Within r2SCAN on r2SCAN+rVV10 geometries, a free-standing (111) film of 5 cation layers cut from polar orthorhombic (Pca21) Hf0.5Zr0.5O2 (polar axis c, Hf and Zr in alternate planes, with 1 × (O replaced by 2 Cl) on each face per 45 Å² cell) (remark: not checked against measurements; includes the effect of the field from its faces' net charge; it may have no barrier to the lower form; only metastable) is found to have an area-normalized excess energy ΔE/2A (average of both faces, relative to the crystal and free HCl and H<sub>2</sub>O at 0 K) of 0.802 J/m2, an energy measured from bulk monoclinic (P21/c) and reservoirs of free HCl and H<sub>2</sub>O at 0 K of 281.8 meV per cation and a ΔE per O → 2 Cl exchange vs. the bare slab (HCl in, H<sub>2</sub>O out, negative if favorable) of -1.733 eV.
an unsupported 3-cation-layer ZrO<sub>2</sub> (201) slab cleaved from the antipolar Pbca phase (clean slab, indexed to a 10.1 × 5.3 × 5.1 Å bulk cell) was studied in one-shot HSE06 on r2SCAN+rVV10 orbitals and geometries (remark: not checked against measurements; the film left that phase as it relaxed, and what it became depends on the search), where its surface excess energy per unit area relative to the parent crystal, averaged over both sides equals 1.272 J/m2 and its energy with respect to the bulk monoclinic (P21/c) phase equals 1051.0 meV per cation.
Within LDA on r2SCAN+rVV10 geometries, a slab model of the orthorhombic Pca21 HfO<sub>2</sub> (001) surface (free-standing, 6 cation layers) (bulk polarization along c, 1×2 supercell, OH⁻ on the positive termination and H⁺ on the negative one, each at a coverage of 3 per 52 Å² cell) (remark: not checked against measurements; includes the effect of the field from its faces' net charge) is found to have a surface excess energy per unit area relative to the parent crystal and gaseous H<sub>2</sub>O at 0 K, averaged over both sides of 0.853 J/m2 and an energy above the monoclinic bulk (space group P21/c), with H<sub>2</sub>O referenced to the free molecule at 0 K of 281.1 meV per cation.